Simulation summary

[DFT (r2SCAN)] a-InGaZnO (In:Ga:Zn = 2:1:2), Zn atom (bonded to 4 O; 3.62 Å from the defect) at an O vacancy holding two H (charge 0; as two H on metals; the missing O was bonded to 3 In and 1 Ga; nearest metals Ga at 1.9 Å, In at 2.3 Å, In at 2.6 Å, In at 2.6 Å and Ga at 3.3 Å) (remark: such values missed their lab check; a learned potential made the glass): nuclear quadrupole coupling constant C_Q of ⁶⁷Zn = -27.1 MHz, quadrupole asymmetry parameter η = 0.83
[ωB97M-V//r²SCAN+rVV10] bare monoclinic HfO2(-111), etch step CF4(g) → CF3 (on 1 O) + F (on 1 Hf) (CF4 breaking its C-F bond), 1.31 nm² cell (remark: not checked against measurements): binding energy of the reactant on the surface before reaction (negative if bound) = -0.42 eV, energy change from the separated reactants to the product = -2.24 eV